DFT results

r2SCAN gives Cl at an interstitial site (Cl_i) in ordered Ga0.75Al0.25P (space group P-43m) (atomically ordered alloy) a minimum Cl–P interatomic distance in charge state +1 of 2.10 Å and a minimum Cl–Al interatomic distance in charge state -1 of 2.23 Å.